Calculated properties

crystal	symmetry	theory	states at the Fermi level per eV per atom of its element (Ti 3d)	states at the Fermi level per eV per atom of its element (Co 3d)	states at the Fermi level per eV per atom of its element (Ir 5d)
Ir₉CoTi₂	P4/mmm, No. 123	DFT-r2SCAN	0.27	0.54	0.68